First-principles data

Within r²SCAN, HoP$_{2}$Rh$_{2}$ in P4/nmm is found to have a formation energy from the elements of -1.19 eV atom⁻¹.